First-principles data

With HSE06 + spin-orbit coupling, we obtain for electrons in RbSc5Te8 in C2/m a thermopower at 900 K for a doping level of 1e+18 cm⁻³ of -87 uV/K, a thermopower at 900 K for a doping level of 1e+19 cm⁻³ of -453 uV/K, a thermopower at 900 K for a doping level of 1e+20 cm⁻³ of -287 uV/K and a thermopower at 900 K for a doping level of 1e+21 cm⁻³ of -106 uV/K.
With hybrid DFT (HSE06), we obtain for Ba2MnB2O6 in R-3m an ε∞ of 3.33, a refraction index of 1.82, a double refraction of 0.118, a reflectance R (hν < Eg) of 0.085 and an electronic polarizability αe of 14.9 Å³ per formula unit.
With DFT (r2SCAN), we obtain for AgCuS2O8 in C2/m (remark: may be too low, without LO-TO splitting) a high-frequency edge of the phonon DOS of 1158 cm⁻¹.
With DFT (r2SCAN), we obtain for Al6AuCuY2 in P4mm a ħΩ_p of 4.3 eV, a Fermi velocity vF (rms) of 0.74 ×10⁶ m/s, an ω_log of 16 meV, a ħω̄_2 of 23 meV, an Eliashberg function moment 2∫ω α²F(ω) dω of 130 meV² and a λ-weighted median phonon energy of 15 meV.
Calculations on Ti2MnGeO6 in R3 (at 300 K) with r2SCAN+U yield a κL of 2.0 W/m·K, a κ_lat without phonon-isotope scattering of 2.0 W/m·K, a κL at 100 nm grain size of 1.8 W/m·K, a lattice thermal diffusivity (D_lat) of 0.70 mm²/s, a CV of 2.81 MJ/(m³ K) and a heat-capacity-weighted anharmonic linewidth (% of frequency) of 7.7.
Calculations on ZnBiO3 in R3 with r2SCAN + spin-orbit coupling (remark: The undoped crystal's own electrons and holes change the coefficient by 10 μV/K or more up to 10¹⁸ per cm³ at 600 K and up to 10¹⁹ at 900 K, and the second set's often at heavier doping and lower temperature too. Those values, of which some even have their sign reversed, hang on the gap, and on giving electrons and holes the same relaxation time. r2SCAN usually makes a gap too narrow. HSE06 gives these bands a gap of 1.46 eV) yield a 600 K thermoelectric power (TEP) without doping of -250 uV/K and a 900 K thermoelectric power (TEP) without doping of -214 uV/K.
Calculations on Zn2GeSiN4 in I-4 with DFT (r2SCAN) yield an rms vibrational amplitude of zinc along a single axis at T = 298 K of 0.068 angstrom, an rms vibrational amplitude of germanium along a single axis at T = 298 K of 0.053 angstrom, an rms vibrational amplitude of silicon along a single axis at T = 298 K of 0.053 angstrom and an rms vibrational amplitude of nitrogen along a single axis at T = 298 K of 0.061 angstrom.
With r2SCAN+U, we obtain for manganese(II) carbonate in P2/c a hull distance of 35 meV per atom and a ρ_calc of 3.56 g/cm³. In the lab, MnCO3 (rhombohedral, R-3c) shows a density of 3.7 g/cm³ (single crystal).
Calculations on Ca2NiSbO6 in P-1 with hybrid DFT (HSE06) yield an ε∞ of 5.10, a refraction index of 2.26, a double refraction of 0.250, a reflectance R (hν < Eg) of 0.149 and an electronic polarizability αe of 15.7 Å³ per formula unit.
With r2SCAN + spin-orbit coupling, we obtain for holes in Hg2Cd3SeS4 in I-4m2 (remark: The undoped crystal's own electrons and holes change the coefficient by 10 μV/K or more up to 10¹⁸ per cm³ at 600 K and up to 10¹⁹ at 900 K, and the second set's often at heavier doping and lower temperature too. Those values, of which some even have their sign reversed, hang on the gap, and on giving electrons and holes the same relaxation time. r2SCAN usually makes a gap too narrow. HSE06 gives these bands a gap of 0.99 eV) a thermopower at 600 K for a doping level of 1e+18 cm⁻³ of 438 uV/K, a thermopower at 600 K for a doping level of 1e+19 cm⁻³ of 462 uV/K, a thermopower at 600 K for a doping level of 1e+20 cm⁻³ of 269 uV/K and a thermopower at 600 K for a doping level of 1e+21 cm⁻³ of 89 uV/K.
With DFT (r2SCAN), we obtain for strontium selenite in P21/c a low-frequency dielectric constant of 8.1.
With r2SCAN+rVV10 and r2SCAN, we obtain for BiAsTeSe2 in R3m (remark: signs depend on the cell's orientation) a piezoelectric strain coefficient d15 of 36.8 pC/N, a piezoelectric strain coefficient d22 of -6.0 pC/N, a piezoelectric strain coefficient d31 of -3.9 pC/N and a piezoelectric strain coefficient d33 of 30.5 pC/N.